DFT results

Al15 Ge16 O48 Rh1 (P312, no. 149) | r²SCAN | shear modulus μ 75 GPa | Young's modulus E 192 GPa
Ga1 Pd1 Sr2 (R3m, no. 160) | r2SCAN+rVV10 | volumetric mass density 4.38 g/cm3 | energy relative to competing phases 24 meV/atom | cohesive energy per atom 3.39 eV atom⁻¹ | DOS at E$_F$ 0.88 per eV per atom
Gd3 Lu1 Mo6 O24 (P1, no. 1) | r²SCAN | average volume per atom 13.6 A^3/atom
P4 S6 (P2$_1$/m, no. 11) | r2SCAN+rVV10 | magnetic moment 0.00 Bohr magnetons per atom
Al7 O44 Sb1 Te16 (P1, no. 1) | r2SCANh | average volume per atom 14.5 A^3/atom
B24 Mo40 P1 (P422, no. 89), NSP calculation | r²SCAN | average volume per atom 11.8 A^3/atom
HfAl4C4 (P-3m1) | r²SCAN | E$_{form}$ -0.41 eV atom⁻¹
Ba2OI2 (Ibam) | HSE06 | E$_{form}$ -2.37 eV atom⁻¹
Cu2HfTe3 (C2/m) | r2SCAN+rVV10 | magnetic moment 0.00 Bohr magnetons per atom
S2O5F2 (P-421c), (100) surface | r2SCAN+rVV10 | surface formation energy 0.12 J/m2
Bi3 Sb1 Te6 (R3m, no. 160) | r2SCAN+rVV10 | average volume per atom 34.5 A^3/atom
Ca16GaGe15O48 (P-1) | r2SCANh | magnetic moment 0.00 Bohr magnetons per atom
As2 O1 Ti6 (C2/m, no. 12) | r²SCAN | volumetric mass density 5.73 g/cm3 | energy relative to competing phases 43 meV/atom | cohesive energy per atom 5.31 eV atom⁻¹ | DOS at E$_F$ 0.64 per eV per atom
La1 N2 Ti1 (P4/nmm, no. 129) | r²SCAN | E$_{form}$ -1.68 eV atom⁻¹
Ni7 O16 Ti1 (P$\bar{3}$m1, no. 164) | r2SCAN+U+rVV10 | magnetic moment 0.00 Bohr magnetons per atom
O6 Sc1 V2 (P2$_1$/m, no. 11) | r2SCAN+U | bulk modulus K 57 GPa
C4 Hf1 Ti3 (R$\bar{3}$m, no. 166) | r²SCAN | magnetic moment 0.00 Bohr magnetons per atom
Ba3 In2 O6 (I4/mmm, no. 139) | HSE06 | HSE06 minimum same-k energy spacing from the lowest conduction band to the next near the conduction band minimum (up to 5 eV) 1.52 eV
Ag4 Pb1 Pd5 Ti2 (P4/mmm, no. 123) | r²SCAN | E$_{form}$ -0.24 eV atom⁻¹
Hf3 N1 (R$\bar{3}$c, no. 167), dilute-limit Cu incorporation | r²SCAN | solution enthalpy ΔH$_{sol}$ of copper 1.84 eV | enthalpy of solution of Cu at saturation 2.47 eV | Cu solute misfit volume ΔV 14.3 Å^3 | solution enthalpy difference (at saturation minus from the element) 0.62 eV
FeNi4Pt4 (I4/mmm), (301) surface | r²SCAN | surface formation energy 1.92 J/m2
ZnBeSi2N4 (Pc) | an optimally tuned hybrid (PBE-based) | tuned short-range exact-exchange mixing parameter 26.4 % | WF spread Ω for the orbital used to tune the hybrid 1.38 Å²
Bi1 Ge5 La8 (I$\bar{4}$, no. 82), C at an interstitial site | r²SCAN | E$_{bind}$ (single C interstitial) -0.75 eV | change in cell volume induced by one extra carbon atom 18.9 Å^3 | ΔM$_{tot}$ of the cell on adding one C atom 0.92 μB
Ni1 Pt1 Si2 (P2$_1$/m, no. 11), (001) slab, NSP calculation | r²SCAN | surface formation energy 1.58 J/m2